Calculated properties

| compound | system | theory | remark | segregation energy at the most stable site, relative to a substitutional site in bulk MoSi<sub>2</sub> (negative = favorable segregation) [eV] |
|---|---|---|---|---|
| Si substituting for Mo at the (211) twin boundary in C11b MoSi2 | one antisite atom per 0.85 nm² | RPBE | not checked against measurements; the antisite atom relaxes over 1 Å off that site | -2.39 |